Calculated properties

polar Pca2₁ phase of Hf0.75Zr0.25O2 with 3.12 cat.% Ca and compensating vacancies on 1.56% of O sites, zero stress, one Hf23Zr8CaO63 special quasirandom structure (SQS) by GGA-PBEsol -> orientationally averaged static dielectric constant, clamped cell 23.2, static dielectric tensor component ε11 at fixed strain, with 1 along the long axis a 20.6, ε22^S (static) 24.9, static k value along the polar c axis at fixed strain 24.0
gaseous AuBr3, name: gold tribromide by CCSD(T)//ωB97X-D3(BJ) -> EA_adiab 4.38 eV
amorphous ternary oxide containing indium and zinc in a mole ratio of 5 to 1, In atom (bonded to 6 O; 2.65 Å from the defect) at interstitial H (charge -1; as a hydroxyl; nearest metals In at 2.6 Å, In at 3.0 Å, In at 3.0 Å, In at 3.3 Å and In at 3.3 Å) by r²SCAN (remark: not checked against measurements; a learned potential made the glass; the structure isn't a minimum in HSE06; it may ionize in a larger cell; metals trap two of the electrons, and in HSE06 such forms are almost never as stable as charge +1; includes a lasting rearrangement of the glass; without the cell's charged background, about 0.2 eV higher per unit of positive charge; with the core hole its sign may differ) -> initial-state In 1s core-level binding energy shift relative to the In average in the defect-free film 0.08 eV, initial-state ΔBE(In 1s) vs. the same atom without the defect -0.17 eV
Ga3AlP4 (gallium aluminum phosphide) (space group P-43m), interstitial chlorine (Cl_i), chemically ordered alloy by r2SCAN with HSE06 band edges (remark: a lower state may be missing) -> (+/-) defect level above the top of the valence band 1.43 eV, (+/-) defect level below the bottom of the conduction band 0.85 eV
Y-segregated Mo(001)/TiN(001) coincidence interface, area per solute 0.79 nm², supercell with 8:9 surface cells, rotation angle 45°, in-plane strains in TiN of -0.7% and -0.7% by r²SCAN (remark: not checked against measurements; an idealized interface, with no sites tried inside the TiN; may not be fully relaxed) -> solute segregation energy to the free TiN fracture surface relative to a substitutional site in bulk Mo (negative if bound) -0.06 eV
uncoated RuO2(110) substrate, ordered monolayer of the amine C4H11N (R-NH2 → RNH2*, R = butyl), molecules packed at 3.4 per nm², 2 to a cell by rev-vdW-DF2 (remark: r2SCAN+rVV10's magnetism here may be an artefact; without spin, though the layer may be magnetic) -> gauche defect count of the molecular tails 0 per cell, average number of molecule–surface bonds 1 per molecule, average N(molecule)–Ru(surface) bond distance 2.17 Å
S(O)2(OH)(OOH) + Ge(OH)(SiH3)3 → H2SO4 + Ge(OH)(SiH3)2(OSiH3) (in water), solutes in molecular (undissociated) form, 1 M in pure water, implicit solvation only by ωB97M-V/SMD//B3LYP-D4 (remark: checked against only a few measurements) -> Gibbs free energy of reaction at 25 °C -462.9 kJ mol⁻¹, electronic reaction energy ΔE -467.5 kJ mol⁻¹
diffusion of the pair of substitutional Cl and a vacancy on Co sites along the Σ11 (113)[1-10] symmetric tilt grain boundary in fluorite CoSi2 by GGA-PBEsol (remark: not checked against measurements) -> E_seg relative to the same defect in bulk CoSi2 (negative = bound) -2.16 eV
Si(100)-(2×1), with one Cl on each dimer atom, etch step (*Si)SiCl3 + H2O(g) → *SiH + SiCl3(OH)(g) (H2O breaking the last Si-Si back bond; once the site has reacted with 2 Cl2), 1.18 nm² cell by HSE06-D3(BJ)//r2SCAN+rVV10 with a ωB97M-V cluster correction (remark: not checked against measurements; includes the strain of a crowded layer; may include the relief of strain in an etched pit) -> relative energy of the separated products (separated reactants = 0) -3.06 eV, adsorbed product complex energy with respect to the isolated reactants -3.51 eV, desorption energy of the gas-phase product 0.45 eV
pristine Ta(110), ordered monolayer of the phosphonic acid C11H26NO3P (R-PO(OH)2 → RPO3H* + ½ H2, R = 11-aminoundecyl), molecules packed at 4.35 per nm², 1 to a cell by optB88-vdW on rev-vdW-DF2 geometries (remark: not checked against measurements; noisy by about 0.05 eV) -> substrate work function before coating 4.99 eV
the gas-phase ligand exchange Ir(Me-amd)(CO)2 + AlH3 → IrH(CO)2 + AlH2(Me-amd), Me-amd: N,N'-dimethylacetamidinate by r2SCAN-D4 on a saddle from the learned potential OrbMol-v2 (remark: not checked against measurements; DFT didn't confirm this saddle) -> transition-state energy without ZPE or thermal corrections vs. the free reactants (singlet route, step 2 of 2) -225.7 kJ mol⁻¹
α-Ge, substitutional aluminum impurity next to a substitutional sulfur impurity (Al_Ge–S_Ge), at the measured lattice, charge 0, spin 1/2, about C3v symmetry, nucleus: Ge with 3 Ge at 2.45 to 2.46 Å and 1 S at 2.51 Å, with the most spin, mean of 3 alike by r2SCAN on HSE06 geometries (remark: the cell is far too small for this state; sensitive to the k-mesh; the isotropic part lacks core polarization) -> ⁷³Ge isotropic HF parameter a -50.0 MHz, uniaxial part (A∥ − A_iso)/2 of the Ge-73 hyperfine tensor -5.79 MHz
the reaction Si2H6* → SiH3SiH2* + H* on Si-terminated NiSi2(111) precovered with 9.5 Cl per nm², 1.15 nm² cell by harmonic transition-state theory on RPBE//rev-vdW-DF2 (remark: the surface itself rearranges; the layer rearranges into a higher form than its reference, and a lower one may exist) -> log10 of the site-normalized backward rate constant in s⁻¹ at unit coverages, 300 °C 6.1, base-10 logarithm of the reaction probability per incident gas molecule at 300 °C, if not blocked by the layer -27.2
amorphous ternary oxide containing indium and gallium in a mole ratio of 2 to 1, O atom (bonded to 3 In and 1 Ga; 2.90 Å from the defect) at an O vacancy holding one H (charge +1; as H on metal; the missing O was bonded to 2 In and 1 Ga; nearest metals Ga at 1.9 Å, In at 2.1 Å, In at 2.7 Å, In at 3.3 Å and In at 3.5 Å) by LAK on r2SCAN geometries (remark: such values missed their lab check; a learned potential made the glass; the sign means little, as η is near 1) -> ¹⁷O C_Q -1.21 MHz
amorphous In-Ga-Zn oxide (In:Ga:Zn = 1:4:1), O atom (bonded to 2 Ga and 1 Zn at 1.81 to 1.94 Å) (the higher in coupling of 2 such), defect-free, quenched sample 4 by r²SCAN (remark: such values missed their lab check; a learned potential made the glass) -> ¹⁷O C_Q 5.44 MHz, η (EFG) 0.49
oxidation by aqueous HO2⁻ of the Si–H bond in silicon modeled as a SiH(SiH3)F–H cluster, explicit solvation by 3 extra waters, 1 molar etchant, oxidation in more than one elementary step by r2SCAN-D4/SMD//B3LYP-D4 (remark: this method missed its lab check) -> Gibbs energy of the addition intermediate at 25 °C measured from the isolated reactants -31.5 kJ mol⁻¹, Gibbs free energy change from the separate reactants to transition state 2 (O–H bond formation, Si–H and O–O bond rupture, H transfer) at 25 °C -13.5 kJ mol⁻¹, ΔG of the product complex vs. separated reactants (25 °C) -454.8 kJ mol⁻¹
amorphous HfO2 between Ti3AlC(001) electrodes, O atom (bonded to 3 Hf at 2.03 to 2.27 Å and 1 La at 2.28 Å; bonded to the added La; 3.4 Å into the amorphous HfO2 from the electrode's outer plane) at La on Hf's site (2.7 Å into the amorphous HfO2 from the electrode's outer plane) in a stack by PBEsol ΔSCF on r2SCAN geometries (remark: atoms' shifts narrowly missed their lab check; one small model of the interface; the stack's own moments are left out; the oxide's binding energies are probably too high) -> O 1s core-electron binding energy (CEBE) from the Fermi level, with one-line calibration to experiment 531.25 eV
AlSb (aluminum antimonide) (space group F-43m), substitutional iron impurity at the aluminum site (Fe_Al), 1 × 10^20 defects per cm^3, each with charge -1 and 4 unpaired electrons, no phonon scattering by free carriers by r2SCAN + T-matrix and Boltzmann transport (remark: this method missed its lab check on dopants that give free carriers; the defect's scattering is probably a little low; leaves out scattering by the defect's spin or reorientation) -> loss of lattice thermal conductivity (LTC) at 300 K 47 %, extra thermal resistivity at T = 300 K 14 m K/kW
one B atom on suspended 1H-WSe2 monolayer with a closest-spaced top–bottom pair of Se vacancies, at the TS for diffusion through the layer by HSE06-D3(BJ) on r2SCAN+rVV10 geometries (remark: bonds of the sheet break open) -> total m_spin 1 Bohr magnetons, computed Eg at Γ (79-atom periodic sheet) 0.70 eV
amorphous ternary oxide containing gallium and zinc in a mole ratio of 1 to 1, O atom (neighbours Ga at 1.85 Å (which has 4 O), Zn at 1.94 Å (4 O), Zn at 1.98 Å (4 O), Zn at 2.27 Å (3 O); 4.71 Å from the defect) at an O vacancy holding one H (charge 0; as H on metal; the missing O was bonded to 1 Ga and 3 Zn; nearest metals Zn at 1.9 Å, Zn at 2.1 Å, Ga at 2.1 Å, Zn at 3.0 Å and Ga at 3.3 Å) by HSE06 on r2SCAN geometries (remark: a learned potential made the glass; the structure isn't a minimum in HSE06; it may ionize in a larger cell; this form is never the stable one in HSE06) -> s-projected atomic spin population (PAW sphere) 0.014 electrons, l = 1 projected spin population in the atom's PAW augmentation sphere 0.035 electrons
C (space group Fd-3m), O on C's site at the intrinsic stacking fault on (111), charge 0 by r2SCAN (VASP) -> relaxation volume far from the fault 4.1 Å3
step with initial state cyclo[CCCHCH(O)CH]* and final state CHCCCHCHO* on Rh (100) by rev-vdW-DF2 (remark: not checked against measurements) -> reaction energy for separately adsorbed reactants and products -0.62 eV
encounter complex of ReCl5 and HN(CH3)2 in the gas-phase protolysis yielding Re(N(CH3)2)Cl4 and HCl, 2S+1 = 3 by r2SCAN-D4//ωB97X-D3(BJ) (ωB97X-V for some structures) (remark: not checked against measurements; strong spin-orbit coupling is left out) -> relative enthalpy ΔH at 298 K (isolated reactants taken as zero) -128.7 kJ mol⁻¹
reaction MoO2(acac)2(g) + 3 Si2H6(g) → Mo(s) + 2 CH2CCHCCH(g) + 6 SiO(g) + 12 H2(g), acac: acetylacetonate by CCSD(T) with measured sublimation enthalpies -> reaction enthalpy at 298 K 13.63 eV